1. film of Zn(0001) on LaB6(111): r²SCAN+rVV10 work of separation 1.10 J/m², work of adhesion (at most twice the metal's surface energy) 1.10 J/m², spacing 2.32 Å
2. LaRu2 in contact with 4H-SiC(000-1): r²SCAN with HSE06 band edges (remark: this method failed its lab check) electron barrier 1.36 eV, hole barrier 1.78 eV
3. Zr(10-10) on triclinic HfZrO4(101) [baddeleyite (-101)]: r²SCAN+rVV10 (remark: this method failed a lab check: work of separation) work of separation 2.84 J/m²
4. SrSiO3(10-1)/YVO4(100) junction: r²SCAN+rVV10 with HSE06 band edges valence offset (film less substrate) 0.25 eV, conduction offset (film less substrate) 2.25 eV
5. MoSi2(001) on K(110): r²SCAN+rVV10 work of separation 1.05 J/m², shortest distance across 3.17 Å, contact potential 2.19 eV
6. YSi in contact with Si(100), with segregated S: r²SCAN with HSE06 band edges (remark: this method failed its lab check) electron barrier 0.32 eV, hole barrier 0.80 eV
7. TiZn2 on H-terminated diamond(001): r²SCAN with HSE06 band edges (remark: this method failed its lab check) electron barrier 4.94 eV, hole barrier 0.36 eV
8. Pnma Sr2Sn(001) on I-42d AgAlS2(110): r²SCAN+rVV10 with HSE06 band edges valence offset (film less substrate) 2.68 eV, conduction offset (film less substrate) 0.01 eV